Computed values

According to r²SCAN, vacancy-compensated Sc-doped Pca2₁ Hf0.75Zr0.25O2, Sc on 6.25% of cation sites and vacancies on 1.56% of O sites (stress-free, one quasi-random Hf23Zr7Sc2O63 cell, single domain, axis 1 the long one and 3 along the polarization as counted from fluorite) (remark: not checked against measurements) has an elastic constant C11 of 369 GPa, an elastic constant C22 of 398 GPa, an elastic constant C33 of 400 GPa, an elastic constant C23 of 130 GPa, an elastic constant C13 of 110 GPa and an elastic constant C12 of 143 GPa. At the ωB97X-D3(BJ) level, the gas-phase reaction Ni(CH2CHCH2)2 + CH3OH → Ni(CH2CHCH2)(CH3O) + CH3CHCH2 shows a reaction entropy at 298 K and 1 bar of 40.5 J/(mol K) and a zero-point contribution to the reaction enthalpy of -2.0 kJ/mol. At the HSE06 + transition-state theory with a kT/h prefactor level, O vacancy in the vicinity of the a-SiO2/a-La2O3 interface (6.1 Å into the amorphous La2O3 from interface 1, total charge +1, reaction: H in the O vacancy → the vacancy + H on a nearby anion) (remark: one path at one site in one model; may include a change elsewhere in the stack; a lower spin state wasn't relaxed; not checked against measurements) shows a log10 of the zero-point-corrected forward rate per second (at 125 °C) of -16.2, a log10 of the zero-point-corrected forward rate per second (at 400 °C) of -4.1, a log10 of the zero-point-corrected reverse rate per second (at 125 °C) of 6.1 and a log10 of the zero-point-corrected reverse rate per second (at 400 °C) of 9.1. At the harmonic transition-state theory on optB88-vdW//rev-vdW-DF2 level, the dissociation step *Ir(C2H4)2 → *Ir(C2H4) + *C2H4 on the (110) facet of IrAl terminated by both Al and Ir (remark: the same calculation in rev-vdW-DF2 missed its lab check on barriers) shows a log10 of the forward rate constant in s⁻¹ (200 °C) of 5.6, a log10 of the forward rate constant in s⁻¹ (300 °C) of 7.0, a log10 of the forward rate constant in s⁻¹ (400 °C) of 7.9 and a log10 of the backward rate constant in s⁻¹ (300 °C, per site at unit coverages) of 6.0. According to r²SCAN, an O atom (bonded to 2 Ga and 1 Zn; 3.71 Å from the defect) at an O vacancy holding one H (charge -1; as H on metal; the missing O was bonded to 1 In, 1 Ga and 1 Zn; nearest metals Ga at 1.9 Å, Zn at 1.9 Å, In at 2.2 Å, In at 3.5 Å and Ga at 3.5 Å) in amorphous indium gallium zinc oxide with an atomic ratio of In:Ga:Zn = 2:1:2 (remark: not checked against measurements; a learned potential made the glass; it may ionize in a larger cell; metals trap two of the electrons, and in HSE06 such forms are almost never as stable as charge +1; without the cell's charged background, about 0.2 eV higher per unit of positive charge; with the core hole its sign may differ) has an initial-state O 1s binding-energy shift (relative to its element's mean in the defect-free film) of 0.18 eV and an initial-state O 1s binding-energy shift (relative to the same atom without the defect) of 0.00 eV. At the optB88-vdW//rev-vdW-DF2 level, CH2NH* dissociation to CHNH* + H* on the RhAl(110) surface exposing both Al and Rh (remark: not checked against measurements) shows a reaction energy (each species adsorbed separately) of -0.16 eV. According to r2SCAN with HSE06 band edges, the copper interstitial in wurtzite beryllium oxide (remark: a lower state may be missing; less sure for a partly filled d or f shell; the carriers may be the host's own; an unsure finite-size correction; a charge may not be stable; the host's gap may be too narrow) has a transition level above valence band (+3/+2) of 0.73 eV and a transition level below conduction band (+3/+2) of 8.84 eV. According to transition-state theory with Eckart tunneling on ωB97M-V//ωB97X-D3(BJ), the gas-phase reaction Pt(CH2CHCH2)2 + HCl → Pt(CH2CHCH2)Cl + CH3CHCH2 (remark: this method missed its lab check on rates; a lower saddle may exist) has a log10 of the rate constant in cm³ molecule⁻¹ s⁻¹ (100 °C, high-pressure limit) of -23.6, a log10 of the rate constant in cm³ molecule⁻¹ s⁻¹ (200 °C, high-pressure limit) of -21.4, a log10 of the rate constant in cm³ molecule⁻¹ s⁻¹ (300 °C, high-pressure limit) of -19.9 and a log10 of the rate constant in cm³ molecule⁻¹ s⁻¹ (400 °C, high-pressure limit) of -18.8.